Computed values

With PET-MAD-S 1.6+D3(BJ) (machine-learned potential), we obtain for ordered BaTe0.25Se0.75 [R-3m, No. 166] a G_VRH of 23.01 GPa, a polycrystalline Young's modulus (Hill) of 57.54 GPa, a c11 of 67.50 GPa, a c12 of 20.64 GPa, a c13 of 27.50 GPa and a c33 of 59.72 GPa. Calculations on Ca2Sb [P4/nmm, No. 129] with HISS yield a DOS within ~0.2 eV of EF of 0.793 states/eV per atom.